First-principles data

1. Fe$_3$O$_{12}$RuSr$_4$ (space group #123), neutral interstitial oxygen, relative to the pure elements, supercell of 40 atoms: PBEsol (remark: doubtful: the cells may be in different spin or electronic states, so their differences needn't come from the stated change) formation enthalpy 3.42 eV
2. PtS$_2$Se$_2$Sn, neutral sulfur antisite on the selenium site (next to 1 Pt and 2 Sn) in a sheet, 36-atom host supercell: r2SCAN+D3(BJ)-ATM (remark: doubtful) ionization energy 5.82 eV
3. AlN$_6$Sc$_2$Y$_3$(010) surface (space group #12), 14.7 Å thick layer: HISS ionization energy 3.41 eV
4. KLiS, (100) film, about 13 Å thick: HSE06 ionization energy 4.66 eV
5. In3Al2Sb5 (space group R3m): RS-DDH theoretical maximum bandgap in the neighbourhood of the Fermi energy 0.673 eV, theoretical HOMO-LUMO energy gap ΔE$_{HL}$ 0.673 eV
6. Fe$_4$Pt$_5$V (space group #123): r2SCAN cell parameter a 2.725 Å, c lattice constant 18.75 Å, mass density 14.90 g/cm³, average nearest-neighbour interatomic distance 2.679 Å, min. internuclear distance 2.675 Å
7. AlNiPdTi (space group #216): r2SCAN density of states within about 0.4 eV of the Fermi energy 0.729 states/eV per atom
8. B$_4$InSb$_5$ (space group #8), neutral interstitial lithium, 30-atom host supercell: r2SCAN maximum change in position of a host atom 0.140 Å